[DFT (PBEsol)] B3AlP2Sb2 (space group P3m1): theoretical density = 4.562 g/cm^3, mean nearest-neighbour distance = 2.094 Å, a-axis length = 3.271 Å, lattice parameter c = 14.33 Å, mean B-site bond distance (CN = 4) = 2.077 Å
[r2SCAN meta-GGA] RbScC2S5O (space group P1): theoretical density = 2.447 g/cm^3, mean nearest-neighbour distance = 1.797 Å, a-axis length = 5.652 Å, b-axis lattice constant = 5.765 Å, lattice parameter c = 8.160 Å, avg. NN distance (O) = 1.263 Å
[r2SCAN meta-GGA] Ca2In4SO7 (space group R3m): theoretical density = 5.383 g/cm^3, mean nearest-neighbour distance = 2.228 Å, a-axis length = 6.687 Å, lattice parameter c = 16.33 Å, average distance d_avg from O to the 4 nearest atoms = 2.226 Å, average distance d_avg from S to the 4 nearest atoms = 2.545 Å
[r2SCAN meta-GGA] B2S3 (space group Cmc21): theoretical density = 2.723 g/cm^3, mean nearest-neighbour distance = 1.897 Å, a-axis length = 9.583 Å, b-axis lattice constant = 5.671 Å, lattice parameter c = 5.288 Å, first-shell ⟨d⟩ at the S site = 1.936 Å [expt.: B2S3 (monoclinic, P21/c): density = 1.93 g/cm³]